DFT results

r²SCAN run on TiFeNi6 (P4/mmm) finished: average imaginary part of the interband relative permittivity (800–2500 nm) = 50
r²SCAN+rVV10 run on La2AuSb (Cmcm) finished: average imaginary part of the interband relative permittivity (800–2500 nm) = 18